Simulation summary

Q: What does HSE06 hybrid DFT give for an interface-adjacent H interstitial in the Si3N4/GaN(1-100) heterostructure (2.2 Å from interface 2 on the GaN side, binds 1 N when charged +1 and 3 Ga when charged -1) (remark: one site in one model; its rebonding leaves an atom further out short of a bond; the defect moves or rebonds away from this site; the H stays a proton, with its electrons on the stack's own atoms; this method missed its lab check)?
A: The one third of the trace of the 69Ga hyperfine tensor A, atom with the most spin, charge state 0 is 3219.6 MHz.